[rVV10] Hf2SnS6 (space group P-31m), nanosheet, 2-layer slab: IP = 6.73 eV
[GGA-PBEsol] Rb2CdO2 (0 0 1) (space group Pbcn), 9.4 Å thick film: IP = 3.25 eV